Calculated properties

crystal, symmetry, theory, result
TaRu, P4/mmm, r2SCAN, mean atoms-in-molecules (AIM) basin volume for Ta 13.5 Å³; mean atoms-in-molecules (AIM) basin volume for Ru 18.0 Å³
CsZnBe3F9, P-6c2, r2SCAN, mean atoms-in-molecules (AIM) basin volume for Cs 35.5 Å³; mean atoms-in-molecules (AIM) basin volume for Zn 8.5 Å³; mean atoms-in-molecules (AIM) basin volume for Be 1.3 Å³; mean atoms-in-molecules (AIM) basin volume for F 15.5 Å³